Simulation summary

When HfTi₂NiSi₄ (No. 6) is calculated with DFT-PBEsol, the formation energy is -0.60 eV/atom.
We ran DFT (LDA) on TiSnS2Se2 (P2/m) and found that its formation energy is -0.86 eV/atom.